| formula | space group | system | method | remark | result |
|---|---|---|---|---|---|
| orthorhombic SrNiAl4 (001) | Pmma | - | r²SCAN | on (001), N next to Sr, H to Al and Sr | barrier to splitting adsorbed NH3 in r2SCAN 0.80 eV; barrier to splitting gaseous NH3 in r2SCAN 0.07 eV; energy of NH3's fragments side by side in r2SCAN -1.45 eV; transition-state energy for splitting NH3 in r2SCAN 0.065 eV |
| Ca7Ge3O2 | Cmmm | (010) surface | r²SCAN | on (010), N next to Ca, H to Ca and Ge | barrier to splitting adsorbed NH3 in r2SCAN 1.06 eV; barrier to splitting gaseous NH3 in r2SCAN 0.27 eV; transition-state energy for splitting NH3 in r2SCAN 0.269 eV |
| tetragonal V5Ge2B (110) | I4/mcm | - | r²SCAN | on the VGe side of (110), next to V | barrier to splitting adsorbed NH3 in r2SCAN 0.56 eV; transition-state energy for splitting NH3 in r2SCAN -0.87 eV; energy of NH3's fragments side by side in r2SCAN -2.25 eV |
| orthorhombic Er6CoTe2 (011) | Amm2 | - | r²SCAN | on the first side of (011), next to Er | barrier to splitting adsorbed NH3 in r2SCAN 0.58 eV; transition-state energy for splitting NH3 in r2SCAN -0.297 eV; energy of NH3's fragments side by side in r2SCAN -2.48 eV |
| orthorhombic Nb3SiC (130) | Cmcm | - | r²SCAN | on (130), next to Nb | barrier to splitting adsorbed NH3 in r2SCAN 0.99 eV; energy of NH3's fragments side by side in r2SCAN -1.28 eV; transition-state energy for splitting NH3 in r2SCAN -0.086 eV |
| orthorhombic Ti4C3 (010) | Cmmm | - | r²SCAN | on the Ti2C side of (010), next to Ti | barrier to splitting adsorbed NH3 in r2SCAN 0.50 eV; transition-state energy for splitting NH3 in r2SCAN -0.341 eV; energy of NH3's fragments side by side in r2SCAN -2.75 eV |
| hexagonal HfZrAu2Ga2 (0001) | P-6m2 | - | r²SCAN | on the Hf side of (0001), N next to Hf, H to Au and Hf | barrier to splitting adsorbed NH3 in r2SCAN 0.86 eV; transition-state energy for splitting NH3 in r2SCAN -0.653 eV |
| MnP-type NiSi | Pnma | (011) surface | r²SCAN | on (011), next to Si | barrier to splitting adsorbed NH3 in r2SCAN 0.77 eV; transition-state energy for splitting NH3 in r2SCAN -0.151 eV; energy of NH3's fragments side by side in r2SCAN -1.69 eV |
| hexagonal Hf2NiAsP (0001) | P6_3/mmc | - | r²SCAN | on (0001), N next to Hf, H to Hf and Ni | barrier to splitting adsorbed NH3 in r2SCAN 1.03 eV; transition-state energy for splitting NH3 in r2SCAN -0.523 eV; energy of NH3's fragments side by side in r2SCAN -1.91 eV |
| rock-salt TiN (100) | - | - | r²SCAN | on (100), N next to Ti, H to N and Ti | barrier to splitting adsorbed NH3 in r2SCAN 0.97 eV; barrier to splitting gaseous NH3 in r2SCAN 0.29 eV; transition-state energy for splitting NH3 in r2SCAN 0.286 eV |
| orthorhombic Sc3PS2 (103) | Immm | - | r²SCAN | on (103), N next to Sc, H to P and Sc | barrier to splitting adsorbed NH3 in r2SCAN 1.35 eV; barrier to splitting gaseous NH3 in r2SCAN 0.47 eV; energy of NH3's fragments side by side in r2SCAN 0.45 eV; transition-state energy for splitting NH3 in r2SCAN 0.468 eV |
| tetragonal LuPb2 (001) | I4/mmm | - | r²SCAN | on (001), N next to Lu, H to Lu and Pb | barrier to splitting adsorbed NH3 in r2SCAN 1.70 eV; barrier to splitting gaseous NH3 in r2SCAN 1.50 eV; transition-state energy for splitting NH3 in r2SCAN 1.501 eV |